Calculated properties

When CCHCH₂CCCH₂CH₂CHO on Ru(0001) is calculated with rev-vdW-DF2, the Bader net charge Q_ads is -1.48 e, the ΔΦ (after minus before adsorption) at one adsorbate per 1.02 nm² is -0.88 eV and the harmonic ν_max of the adsorbate is 3046 cm⁻¹.
When N2H4 adsorbed on bare C54-TiSi2(001) (coverage 0.64 per nm², intact) is calculated with r2SCAN+rVV10 (remark: the thin slab distorts; the surface is metastable, as it has a lower form), the sum of the net atomic Bader charges over the adsorbate is 0.02 e and the adsorption-induced work function change is -0.18 eV.
When H2S adsorbed on Si(100)-(2×1), with one Cl on each dimer atom (coverage 0.85 per nm², intact) is calculated with r2SCAN+rVV10, the sum of the net atomic Bader charges over the adsorbate is 0.01 e and the VL shift upon adsorption is 0.16 eV.
We ran rev-vdW-DF2 on CF₃CO on Ir(111) and found that its Bader net charge Q_ads is -0.38 e, its ΔΦ (after minus before adsorption) at one adsorbate per 1.03 nm² is 0.15 eV and its harmonic ν_max of the adsorbate is 1391 cm⁻¹.
When dicobalt hexacarbonyl tert-butylacetylene adsorbed on α-cristobalite SiO2(101) with 4.9 Si-CH3 per nm² (not dissociated, surface concentration 0.61E14 cm-2) is calculated with r2SCAN+rVV10, the sum of the net atomic Bader charges over the adsorbate is -0.02 e and the VL shift upon adsorption is 0.17 eV.
When CH₂CHCO on Co(0001) is calculated with rev-vdW-DF2, the Bader net charge Q_ads is -0.91 e, the ΔΦ (after minus before adsorption) at one adsorbate per 0.85 nm² is -0.47 eV and the harmonic ν_max of the adsorbate is 3040 cm⁻¹.
We ran r2SCAN+rVV10 on BCl₃ on the clean Ta-terminated (0001) surface of θ-TaN (not dissociated, surface concentration 1.12E14 cm-2) (remark: the surface is metastable, as it has a lower form; at best metastable, as a reacted form is lower in r2SCAN+rVV10) and found that its sum of the net atomic Bader charges over the adsorbate is -1.12 e and its adsorption-induced work function change is -0.64 eV.
We ran rev-vdW-DF2 on CH₃C(CH)CH on Mo(321) and found that its Bader net charge Q_ads is -1.32 e, its ΔΦ (after minus before adsorption) at one adsorbate per 1.11 nm² is -0.40 eV and its harmonic ν_max of the adsorbate is 3028 cm⁻¹.
We ran rev-vdW-DF2 on CH₃CNC(CH₂)CH₂ adsorbate on the aluminum-terminated (001) face of θ-CuAl₂ and found that its Bader net charge Q_ads is -2.82 e, its ΔΦ (after minus before adsorption) at one adsorbate per 1.46 nm² is -0.13 eV and its harmonic ν_max of the adsorbate is 3071 cm⁻¹.
We ran rev-vdW-DF2 on CH₃CH₂CH₂ on Si-terminated tetragonal MoSi₂(112) and found that its Bader net charge Q_ads is -0.62 e, its ΔΦ (after minus before adsorption) at one adsorbate per 1.24 nm² is -0.20 eV and its harmonic ν_max of the adsorbate is 3000 cm⁻¹.
We ran r2SCAN+rVV10 on O₂ on TiN(111) covered by a full layer of O at the positions the next N atoms would take (not dissociated, surface concentration 1.08E14 cm-2) (remark: an idealized termination; at best metastable, as a reacted form is lower in r2SCAN+rVV10; a bond of the surface opens) and found that its sum of the net atomic Bader charges over the adsorbate is -0.93 e, its adsorption-induced work function change is 0.52 eV and its adsorbate spin magnetic moment from Hirshfeld partitioning (absolute value) is 0.00 Bohr magnetons.
We ran rev-vdW-DF2 on adsorbed Ir(CH₂CHCH₂)(CH₂CHCH) on Al/Ir-terminated IrAl(110) and found that its Bader net charge Q_ads is -1.04 e, its ΔΦ (after minus before adsorption) at one adsorbate per 1.02 nm² is -1.00 eV and its harmonic ν_max of the adsorbate is 3118 cm⁻¹.
When ZnEt2 adsorbed on hydroxylated β-Ga2O3(010), with 5.8 terminal OH and 5.8 bridging OH per nm² (not dissociated, surface concentration 0.73E14 cm-2) is calculated with r2SCAN+rVV10, the sum of the net atomic Bader charges over the adsorbate is -0.02 e and the VL shift upon adsorption is 0.46 eV.
When CHCHCHCCHC on Rh(111) is calculated with rev-vdW-DF2, the Bader net charge Q_ads is -0.71 e, the ΔΦ (after minus before adsorption) at one adsorbate per 1.01 nm² is -0.84 eV and the harmonic ν_max of the adsorbate is 3041 cm⁻¹.
When Hf(HN(CH3)2)(N(CH3)2)N adsorbed on Hf/N-terminated HfN(100) is calculated with rev-vdW-DF2 (remark: the program warned about an electronic state), the Bader net charge Q_ads is -0.50 e, the ΔΦ (after minus before adsorption) at one adsorbate per 1.03 nm² is -0.70 eV and the harmonic ν_max of the adsorbate is 3142 cm⁻¹.
When adsorbed HCO on Al/Ni-terminated NiAl(110) is calculated with rev-vdW-DF2, the Bader net charge Q_ads is -0.70 e, the ΔΦ (after minus before adsorption) at one adsorbate per 0.94 nm² is -0.13 eV and the harmonic ν_max of the adsorbate is 2869 cm⁻¹.
When pyridine/Ta(110), clean surface (not dissociated, surface concentration 0.81E14 cm-2) is calculated with r2SCAN+rVV10, the sum of the net atomic Bader charges over the adsorbate is -1.95 e and the adsorption-induced work function change is -0.80 eV.
We ran r2SCAN+rVV10 on Ru(EtCp)2 adsorbed on bare bixbyite Y2O3(111) (not dissociated, surface concentration 0.52E14 cm-2) and found that its sum of the net atomic Bader charges over the adsorbate is -0.03 e and its VL shift upon adsorption is -0.64 eV.
We ran rev-vdW-DF2 on SiI₂N(C(CH₃)(NCH(CH₃)₂))(CH(CH₃)₂) adsorbed on a NiSi₂(111) slab terminated by Si atoms and found that its Bader net charge Q_ads is -0.44 e, its ΔΦ (after minus before adsorption) at one adsorbate per 1.54 nm² is -0.97 eV and its harmonic ν_max of the adsorbate is 3122 cm⁻¹.
When dicobalt hexacarbonyl tert-butylacetylene adsorbed on chlorinated monoclinic HfO2(-111), with 2.3 terminal Cl and 6.9 bridging Cl per nm² (not dissociated, surface concentration 0.76E14 cm-2) is calculated with r2SCAN+rVV10, the sum of the net atomic Bader charges over the adsorbate is -0.02 e and the VL shift upon adsorption is 0.18 eV.
When octafluorocyclobutane adsorbed on AlN(0001), with NH2 on three in four of the top Al atoms and NH3 on the rest (not dissociated, surface concentration 1.00E14 cm-2) is calculated with r2SCAN+rVV10 (remark: the slab has an unscreened polarization field), the sum of the net atomic Bader charges over the adsorbate is -0.03 e and the VL shift upon adsorption is 0.25 eV.
We ran r2SCAN+rVV10 on CO adsorbed on bare Pt(111) (coverage 0.94 per nm², intact) and found that its sum of the net atomic Bader charges over the adsorbate is -0.20 e and its adsorption-induced work function change is 0.25 eV.
When cyclo[CH2CH2CH2CHCHCH] adsorbed on Mo/N-terminated β-Mo2N(001) is calculated with rev-vdW-DF2, the Bader net charge Q_ads is -0.80 e, the ΔΦ (after minus before adsorption) at one adsorbate per 1.08 nm² is -0.58 eV and the harmonic ν_max of the adsorbate is 3022 cm⁻¹.
When Al(CH₃CH(CH₂)CH₃)(CH₃O) adsorbed at the (110) face of Al₃Ta with Al termination is calculated with rev-vdW-DF2, the Bader net charge Q_ads is -0.30 e, the ΔΦ (after minus before adsorption) at one adsorbate per 1.4 nm² is -0.46 eV and the harmonic ν_max of the adsorbate is 3024 cm⁻¹.
We ran r2SCAN+rVV10 on trisilylamine adsorbed on bare Si0.5Ge0.5(100), with buckled dimers (p(2×2)) (not dissociated, surface concentration 0.82E14 cm-2) (remark: one random arrangement of the alloy; at best metastable, as a reacted form is lower in r2SCAN+rVV10) and found that its sum of the net atomic Bader charges over the adsorbate is -0.14 e and its VL shift upon adsorption is -0.85 eV.
When SiH2(NMe2)2 adsorbed on bare anatase TiO2(101) (coverage 0.86 per nm², intact) is calculated with r2SCAN+rVV10 (remark: partly dissociated, with a bond stretched by over 18%), the sum of the net atomic Bader charges over the adsorbate is 0.38 e and the VL shift upon adsorption is -0.67 eV.
When CH₃C(CH)NH₂ adsorbed on the Si-terminated CoSi₂(111) surface is calculated with rev-vdW-DF2, the Bader net charge Q_ads is -0.48 e, the ΔΦ (after minus before adsorption) at one adsorbate per 1.12 nm² is -1.09 eV and the harmonic ν_max of the adsorbate is 3513 cm⁻¹.
We ran rev-vdW-DF2 on adsorbed AlI₂ on Al/Rh-terminated RhAl(110) (remark: a pose with a barely broken bond is lower; some starts fell apart, so it may be short-lived) and found that its Bader net charge Q_ads is 0.53 e, its ΔΦ (after minus before adsorption) at one adsorbate per 1.01 nm² is -0.01 eV and its harmonic ν_max of the adsorbate is 431 cm⁻¹.
We ran rev-vdW-DF2 on atomic O adsorbed on Al-terminated RuAl(100) precovered with 14.0 O per nm² (in-plane cell area 1.07 nm²) (remark: the surface itself rearranges; the layer rearranges into a lower form than its reference; may include a further rebuilding of the surface) and found that its Bader net charge Q_ads is -1.61 e, its work function change upon adsorption, ΔΦ is -0.04 eV and its harmonic ν_max of the adsorbate is 574 cm⁻¹.
When Ti(OiPr)4 adsorbed on bare bixbyite In2O3(111) (not dissociated, surface concentration 0.56E14 cm-2) is calculated with r2SCAN+rVV10, the sum of the net atomic Bader charges over the adsorbate is 0.01 e and the VL shift upon adsorption is -1.07 eV.
When acetylacetone (enol) adsorbed on W(110), with half a layer of O in threefold hollows (2×1) (coverage 0.88 per nm², intact) is calculated with r2SCAN+rVV10, the sum of the net atomic Bader charges over the adsorbate is -0.94 e and the adsorption-induced work function change is -0.92 eV.
We ran rev-vdW-DF2 on CH₃O on Cu(111) and found that its Bader net charge Q_ads is -0.56 e, its ΔΦ (after minus before adsorption) at one adsorbate per 0.9 nm² is -0.47 eV and its harmonic ν_max of the adsorbate is 2989 cm⁻¹.